Task: estimate the HSE06-D3(BJ)//r2SCAN+rVV10 result for the etch step (*CH2)2(*O)SiF + HF(g) + HF(g) → (*CH2)2SiF2 + *OH + HF(g) (HF breaking the Si-O back bond, with a second HF as the proton's relay; CH2 in place of two of the site's O neighbours) on α-cristobalite SiO$_2$ cut along the (101) plane and hydroxylated to 4.9 Q³ Si–OH groups per nm² (simulation cell of 1.63 nm²).
Answer: calculated gap of the thin slab with its surface states (before the step) 7.10 eV, highest occupied level of the slab (before the step, relative to vacuum) -8.38 eV, lowest unoccupied level of the slab (before the step, relative to vacuum) -1.28 eV, calculated gap of the thin slab with its surface states (after the step, with any gaseous product gone) 7.42 eV, highest occupied level of the slab (after the step, with any gaseous product gone, relative to vacuum) -8.76 eV and lowest unoccupied level of the slab (after the step, with any gaseous product gone, relative to vacuum) -1.34 eV

Task: estimate the HSE06 result for the C–Cu complex ($\mathrm{C_{O}}$–$\mathrm{Cu_{i}}$) in monoclinic HfO$_2$ (charge 0, spin 1/2, on the O site with 4 Hf at a mean 2.20 Å, about C1 symmetry, nucleus: Cu with 1 C at 1.87 Å, 2 O at 1.91 to 1.98 Å and 3 Hf at 2.59 to 2.72 Å, part of the defect, 1.87 Å from the atom with the most spin) (remark: not checked against measurements; the sign means little, as η is near 1).
Answer: quadrupole coupling eQVzz/h of ⁶³Cu 49.1 MHz and field-gradient asymmetry η 0.93